Simulation summary

IrLaSi₃ [I4mm, No. 107]; PBEsol+SOC; electronic DOS in a window of about ±0.2 eV centered on the Fermi energy 0.314 states/eV per atom
ordered Ta₀.₅Nb₀.₅C(010) [C2/m, No. 12], 9.5 Å slab; DFT-PBE; electronic DOS in a window of about ±0.2 eV centered on the Fermi energy 0.384 states/eV per atom
TiSiGe [F222, No. 22]; DFT-PBE; electronic DOS in a window of about ±0.2 eV centered on the Fermi energy 0.374 states/eV per atom
Al₃CuNi [P3̄m1, No. 164]; DFT-PBEsol; electronic DOS in a window of about ±0.2 eV centered on the Fermi energy 0.187 states/eV per atom; shear modulus (VRH average) 86.38 GPa; VRH-averaged elastic modulus E 211.7 GPa; elastic stiffness coefficient c11 234.2 GPa; elastic stiffness coefficient c12 84.11 GPa; elastic stiffness coefficient c13 56.47 GPa
Ta3GeSi5 [C2], (001) surface, 19.8 Å film; DFT-PBEsol; electronic DOS in a window of about ±0.2 eV centered on the Fermi energy 0.548 states/eV per atom
In₄Au(110) [Ccce, No. 68], 8.6 Å slab; DFT-PBE; electronic DOS in a window of about ±0.2 eV centered on the Fermi energy 0.419 states/eV per atom
Bi₂MnP₂I₂ [R3̄m, No. 166]; rev-vdW-DF2 (remark: doubtful); electronic DOS in a window of about ±0.2 eV centered on the Fermi energy 0.153 states/eV per atom; degree of spin polarisation around EF -15.45 %
PtSeTe(112̄0) [P3m1, No. 156], 5.9 Å slab; DFT (LDA); electronic DOS in a window of about ±0.2 eV centered on the Fermi energy 0.345 states/eV per atom
ZrHf₂CN(112̄0) [R3m, No. 160], 9.7 Å slab; DFT-PBEsol; electronic DOS in a window of about ±0.2 eV centered on the Fermi energy 0.689 states/eV per atom
CoSi₂, thin film exposing the (111) face, approx. thickness 12 Å, V instead of the outermost Si; DFT (LDA); electronic DOS in a window of about ±0.2 eV centered on the Fermi energy 0.451 states/eV per atom; maximum local spin moment 0.000 μB
α-ZrSi [Pnma], (010) surface, 5.7 Å film; PW91; electronic DOS in a window of about ±0.2 eV centered on the Fermi energy 0.426 states/eV per atom
Si₃GeSn₂ [P3m1, No. 156]; PBE+D3 (remark: doubtful); electronic DOS in a window of about ±0.2 eV centered on the Fermi energy 0.019 states/eV per atom
NaHg2, (10-10) film, about 14 Å thick, with Ag for the outermost Hg; revPBE (remark: doubtful); electronic DOS in a window of about ±0.2 eV centered on the Fermi energy 0.385 states/eV per atom
TaHfSe₄ [P2/m, No. 10], two-dimensional (2D) nanosheet, number of layers: 1; optB86b-vdW (remark: doubtful); electronic DOS in a window of about ±0.2 eV centered on the Fermi energy 0.392 states/eV per atom
OsMo(112̄0) [P6̄m2, No. 187], 6.9 Å slab; DFT-PBE; electronic DOS in a window of about ±0.2 eV centered on the Fermi energy 1.004 states/eV per atom
D011 Al₃Ni(010), 3.7 Å slab; optB88-vdW; electronic DOS in a window of about ±0.2 eV centered on the Fermi energy 0.851 states/eV per atom
antifluorite Be₂B; DFT-PBEsol; electronic DOS in a window of about ±0.2 eV centered on the Fermi energy 0.248 states/eV per atom; Fermi velocity averaged over the Fermi surface 9.627 10⁵ m/s
NbSiC₂(112̄0) [P6₃mc, No. 186], 8.0 Å slab; DFT-r2SCAN; electronic DOS in a window of about ±0.2 eV centered on the Fermi energy 0.336 states/eV per atom
γ-CuTi; DFT-PBE; electronic DOS in a window of about ±0.2 eV centered on the Fermi energy 0.624 states/eV per atom; Fermi velocity averaged over the Fermi surface 3.781 10⁵ m/s
1T-FeCl₂ [P3̄m1, No. 164]; DFT-r2SCAN; electronic DOS in a window of about ±0.2 eV centered on the Fermi energy 0.669 states/eV per atom; Fermi velocity averaged over the Fermi surface 1.760 10⁵ m/s; degree of spin polarisation around EF -100 %; maximum local spin moment 3.523 μB [expt.: FeCl2 (rhombohedral, R-3m): ordered moment 4.5 μB (for Fe, neutron diffraction)]
1T-TaSe2 [P-3m1]; rev-vdW-DF2; electronic DOS in a window of about ±0.2 eV centered on the Fermi energy 0.487 states/eV per atom; Fermi velocity averaged over the Fermi surface 5.698 10⁵ m/s
YCs, thin film exposing the (101̄0) face, approx. thickness 8 Å, Rb instead of the outermost Cs; DFT-r2SCAN; electronic DOS in a window of about ±0.2 eV centered on the Fermi energy 1.552 states/eV per atom
rutile CrO₂ [P4₂/mnm, No. 136]; DFT-PBEsol; electronic DOS in a window of about ±0.2 eV centered on the Fermi energy 0.255 states/eV per atom; degree of spin polarisation around EF 100 %; maximum local spin moment 1.717 μB
orthorhombic PtGe(100), 11.5 Å slab; rev-vdW-DF2 (remark: doubtful); electronic DOS in a window of about ±0.2 eV centered on the Fermi energy 0.318 states/eV per atom
Ag, thin film exposing the (0001) face, thickness: approx. 12 Å; BLYP (remark: doubtful); electronic DOS in a window of about ±0.2 eV centered on the Fermi energy 0.273 states/eV per atom
SnMgTiTe4 [R3m]; DFT (LDA); electronic DOS in a window of about ±0.2 eV centered on the Fermi energy 0.537 states/eV per atom; degree of spin polarisation around EF 51.44 %; maximum local spin moment 0.403 μB
HfTiCrN₃(010) [Imm2, No. 44], 6.5 Å slab; vdW-DF-cx; electronic DOS in a window of about ±0.2 eV centered on the Fermi energy 0.405 states/eV per atom; degree of spin polarisation around EF -4.52 %; maximum local spin moment 2.981 μB
ordered Nb₀.₅Ta₀.₅Mo(110) [Fm3̄m, No. 225], 4.5 Å slab; DFT (LDA); electronic DOS in a window of about ±0.2 eV centered on the Fermi energy 1.416 states/eV per atom
RhCo [R-3m], (11-20) surface, 7.8 Å film; DFT-PBEsol; electronic DOS in a window of about ±0.2 eV centered on the Fermi energy 1.529 states/eV per atom; degree of spin polarisation around EF -19.60 %; maximum local spin moment 1.899 μB
NiCu(110) [P4/mmm, No. 123], 7.0 Å slab; WC; electronic DOS in a window of about ±0.2 eV centered on the Fermi energy 1.127 states/eV per atom; degree of spin polarisation around EF -62.62 %; maximum local spin moment 0.718 μB
ordered Hf₀.₅Ti₁.₅N(010) [Amm2, No. 38], 6.9 Å slab; rev-vdW-DF2; electronic DOS in a window of about ±0.2 eV centered on the Fermi energy 0.826 states/eV per atom
ordered In₀.₇₅Ga₀.₂₅Bi(001) [I4̄2m, No. 121], 14.7 Å slab; DFT-PBEsol (remark: doubtful); electronic DOS in a window of about ±0.2 eV centered on the Fermi energy 0.259 states/eV per atom